Computed values

Within r²SCAN+rVV10, the barium tantalum sulfide BaTa4S8 in P-1 is found to have a mean Bader charge (Ba) of 1.45 e, a mean Bader charge (Ta) of 1.75 e and a mean Bader charge (S) of -1.06 e.
Within DFT-r2SCAN, intermetallic YPtSn3 in Cmmm is found to have a resistivity times mean free path along worst axis of 100 ×10⁻¹⁶ Ω m².
Within DFT-HSE06, the strontium neptunium plutonium oxide Sr2NpPuO6 in P21/c is found to have a computed band gap of 2.4 eV.
Within DFT-r2SCAN, the tantalum molybdenum boride TaMo2B4 in Immm is found to have a states at the Fermi level of 0.33 per eV per atom.
Within DFT-r2SCAN, intermetallic Pt6ZnGa in P4/mmm is found to have an interband ε2 (3 eV) of 15 and an interband ε2 (5 eV) of 5.9.
the zinc zirconium fluoride ZnZr2F11 in C2/c was studied in DFT-r2SCAN, where its magnetisation equals 0.061 T.
Within DFT-r2SCAN, Ta2Fe3Ga in P63/mmc is found to have a volume of 14 Å³ per atom.
V2O3F3 in P1 was studied in r²SCAN+U, where its volume equals 12 Å³ per atom.
Within DFT-r2SCAN, LaGdPd2P2O2 in P4mm is found to have a nearest neighbours (Gd–O) of 2.31 Å, a nearest neighbours (La–O) of 2.38 Å and a nearest neighbours (Pd–P) of 2.39 Å.
Within r²SCAN+rVV10, La2Ca4Sb3O2 in I4/mmm is found to have a plasma frequency of 2.19 eV, a rms Fermi velocity of 4.22 ×10⁵ m/s, a resistivity times mean free path of 45.8 ×10⁻¹⁶ Ω m², a lowest plasma frequency of 0.13 eV, a highest plasma frequency of 2.68 eV and a resistivity times mean free path along best axis of 30.6 ×10⁻¹⁶ Ω m².
NpOI in P4/nmm was studied in r²SCAN+rVV10, where its electron density of states mass equals 11 m_e, its effective density of conduction states at 300 K equals 9.3e+20 per cm³, its distance to the next conduction band of its spin equals 0.00 eV, its hole mass equals 9.1 m_e, its hole density of states mass equals 14 m_e and its effective density of valence states at 300 K equals 1.3e+21 per cm³.
the yttrium palladium silicide Y4Pd3Si in Pmm2 was studied in DFT-r2SCAN, where its computed band gap equals 0.0 eV.
Within DFT-r2SCAN, tin-119 Mössbauer spectra of intermetallic BaMgZnSn2 in I-4m2 is found to have an isomer shift against CaSnO3 or SnO2 (Sn) of 1.91 mm/s, a quadrupole splitting (Sn) of 1.59 mm/s, a field gradient Vzz (Sn) of -17.6 ×10²¹ V/m² and a field gradient's asymmetry (Sn) of 0.76.
Within r²SCAN+rVV10, the lithium barium uranium telluride LiBaUTe3 in Cmcm is found to have a band centre from the Fermi level (filled shells, Te 5s) of -11.27 eV, an electrons per atom (filled shells, Te 5p) of 4.9 and a band centre from the Fermi level (filled shells, Te 5p) of -2.92 eV.
the francium silver oxide FrAg3O2 in P-3m1 was studied in r²SCAN+rVV10 shifted to the HSE06 gap, where its refractive index at long wavelengths equals 2.12, its electronic permittivity equals 4.50, its refractive index at 589 nm equals 2.24, its birefringence at long wavelengths equals 0.209, its birefringence at 589 nm equals 0.282 and its onset of direct absorption at 1 per μm equals 2.73 eV.
the barium palladium zirconium sulfide BaPdZrS3 in P21/m was studied in DFT-r2SCAN, where its interband ε2 (0.5 eV) equals 0.28, its interband ε2 (0.75 eV) equals 0.42, its interband ε2 (1 eV) equals 1.1, its interband ε2 (1.25 eV) equals 1.3, its interband ε2 (1.5 eV) equals 1.8 and its interband ε2 (2 eV) equals 3.8.
Within r²SCAN+rVV10, YIn3Br6 in P21/c is found to have a volume of 34 Å³ per atom.
the potassium lanthanum actinium oxide K2LaAcO4 in P2/m was studied in r²SCAN shifted to the HSE06 gap, where its refractive index at 589 nm (perpendicular to the ab plane) equals 1.80, its refractive index at 589 nm (along b) equals 1.89 and its refractive index at 589 nm (along a) equals 1.89.
LaYBi in I4/mmm was studied in r²SCAN+rVV10, where its magnetisation equals 0.069 T and its spin polarisation at Fermi level equals 1 %.
intermetallic LaHf2Co9 in R-3m was studied in DFT-r2SCAN, where its magnetisation equals 0.81 T and its spin polarisation at Fermi level equals -45 %.
intermetallic CaLaPd2 in P4/mmm was studied in DFT-r2SCAN, where its mean Bader basin volume (Ca) equals 14.2 Å³, its mean Bader basin volume (La) equals 21.5 Å³ and its mean Bader basin volume (Pd) equals 28.7 Å³.
Within DFT-r2SCAN, Cr2CAs in P63/mmc is found to have a mean Bader charge (Cr) of 1.17 e, a mean Bader charge (C) of -1.56 e and a mean Bader charge (As) of -0.79 e.
intermetallic La5ZnGa2 in I4/mcm was studied in DFT-r2SCAN, where its magnetic moment equals 0.1 μB per atom.
intermetallic Ta3Mo2Mn in Cmmm was studied in DFT-r2SCAN, where its states at the Fermi level equals 0.59 per eV per atom.
Within DFT-r2SCAN, AlOF in P41212 is found to have an electron density of states mass of 0.46 m_e, an effective density of conduction states at 300 K of 7.7e+18 per cm³, a distance to the next conduction band of 4.14 eV, a hole mass of 2.6 m_e, a hole density of states mass of 2.9 m_e and an effective density of valence states at 300 K of 1.3e+20 per cm³.
the calcium scandium copper silicide CaScCu2Si2 in P-3m1 was studied in DFT-r2SCAN, where its permittivity at 633 nm (ε1) equals 6.7 and its permittivity at 633 nm (ε2) equals 22.
the rubidium lithium mercury chloride RbLiHg2Cl6 in R-3 was studied in r²SCAN + SOC, where its valence spin splitting equals 0.00 meV, its valence spin splitting coefficient α equals 0.00 eV Å, its conduction spin splitting equals 0.00 meV and its conduction spin splitting coefficient α equals 0.00 eV Å.
Within DFT-r2SCAN, SrAl2Sn2 in I4/mmm is found to have a mean Bader basin volume (Sr) of 22.0 Å³, a mean Bader basin volume (Al) of 15.1 Å³ and a mean Bader basin volume (Sn) of 41.2 Å³.
intermetallic HfZrPtCu in Amm2 was studied in DFT-r2SCAN, where its absorption of a small sphere in water (400 to 700 nm) equals 18 μm²/μm³ and its absorption of a small sphere in water (700 to 1350 nm) equals 4.7 μm²/μm³.
Within DFT-r2SCAN, intermetallic Ta4WMo in P4/mmm is found to have a formation energy of -0.1 eV per atom.
Within DFT-r2SCAN, Gd2CI in P63/mmc is found to have a states at the Fermi level of 0.26 per eV per atom.
GeSiS3 in P21/c was studied in r²SCAN+rVV10, where its electrons per atom (filled shells, Ge 4s) equals 1.9, its band centre from the valence band top (filled shells, Ge 4s) equals -5.98 eV, its electrons per atom (filled shells, Ge 4p) equals 1.8, its electrons per atom (filled shells, Si 3p) equals 2.2, its electrons per atom (filled shells, S 3p) equals 4.5 and its band centre from the valence band top (filled shells, S 3p) equals -2.86 eV.